With LAK on r²SCAN geometries, we obtain for an O atom (bonded to 3 Ga; 3.57 Å from the defect) at interstitial H (charge +1; as a hydroxyl; nearest metals In at 2.4 Å, Ga at 2.5 Å, Ga at 2.6 Å, Ga at 2.8 Å and Ga at 3.0 Å) in amorphous InGaZnO_x (In/Ga/Zn molar ratio 1/4/1) (remark: such values missed their lab check; a learned potential made the glass) a quadrupole coupling C_Q of ¹⁷O of 3.70 MHz.